Calculated properties

When Ba2ZnGeO in P21/m is calculated with r2SCAN+rVV10, the distance to the next valence band is 0.14 eV. When AuInS in P2₁/c is calculated with r2SCAN, the distance to the next valence band is 0.15 eV.